First-principles data

When Ca2CdH6 (space group Fm-3m) is calculated with PBEsol, the Poisson's ratio (Voigt–Reuss–Hill average) is 0.221, the isotropic aggregate V_P is 5.239 km s⁻¹, the polycrystalline shear wave velocity is 3.135 km s⁻¹ and the elastic-constant Debye temperature T_D is 468.4 K.

When Ca4Co (space group Pm-3m) is calculated with HISS, the Poisson's ratio (Voigt–Reuss–Hill average) is 0.251, the isotropic aggregate V_P is 4.734 km s⁻¹, the polycrystalline shear wave velocity is 2.729 km s⁻¹ and the elastic-constant Debye temperature T_D is 277.9 K.

We ran PBEsol on Ti2PtAu (space group Cmmm) and found that its Poisson's ratio (Voigt–Reuss–Hill average) is 0.317, its isotropic aggregate V_P is 4.782 km s⁻¹, its polycrystalline shear wave velocity is 2.477 km s⁻¹ and its elastic-constant Debye temperature T_D is 331.1 K.

When Sr2ZrPdO6 (space group Fm-3m) is calculated with PBEsol, the Poisson's ratio (Voigt–Reuss–Hill average) is 0.274, the isotropic aggregate V_P is 6.970 km s⁻¹, the polycrystalline shear wave velocity is 3.890 km s⁻¹ and the elastic-constant Debye temperature T_D is 551.0 K.